DFT results

When an In atom (neighbours O at 2.04, 2.05, 2.05 and 2.16 Å; nearest metal Zn at 3.21 Å; 2.32 Å from the defect) at an O vacancy (charge +2; the missing O was bonded to 3 In and 1 Ga; nearest metals Ga at 2.1 Å, In at 2.3 Å, In at 2.6 Å, In at 2.6 Å and Ga at 3.3 Å) in InGaZnO₄ in a low-density amorphous state at 5.53 g/cm³ is calculated with HSE06 on r²SCAN geometries (remark: such values missed their lab check, which had only other elements; a learned potential made the glass; includes a lasting rearrangement of the glass), the QCC C_Q for In-115 is -250 MHz and the asymmetry parameter η of the electric field gradient tensor is 0.80. When the reaction HfCl4 → HfCl3* + Cl* at a full inhibitor layer of 1,2-ethanedithiol (bound by ethanedithiol → C2H4* + 2 S* + H2; 2.0 per nm²) on bare (110) face of tungsten (supercell area 1.48 nm², p_gas = 10 Pa) is calculated with transition-state theory on optB88-vdW//r²SCAN+rVV10 (remark: not checked against measurements; an unconfirmed saddle; the inhibitors move aside, over an unknown barrier; with estimated vibrations), the lg(k/s⁻¹) for the reaction starting from the adsorbed state, 250 °C is 10.6.